Computed values

Calculations on Ga2FeAsS3 in Cm with SevenNet-0 (machine-learned potential) (remark: not the ground state) yield a bulk modulus B_0 of 25 GPa. With PET-MAD-S 1.6 (machine-learned potential), we obtain for tetragonal GaN in P42/mnm an average lattice thermal conductivity at 300 K of 126.6 W/mK, a κ_L perpendicular to c at 300 K of 113.1 W/mK, a κ_L along the c axis at 300 K of 153.6 W/mK and an orientation-averaged phonon thermal conductivity at 300 K for isotopically pure material of 136.8 W/mK. Measurements on GaN (P63mc) find a thermal conductivity of 2 W/(cm K) (approximate) and a thermal conductivity of 2 W/(cm K), or 200 W/(m K) (single crystal, 1e+18 carriers per cm³, in the basal plane, 298 K, n-type, laser flash). Measurements on GaN (wurtzite, P63mc) find a thermal conductivity of 225 W/(m K) (along c, low defect density, natural isotopes).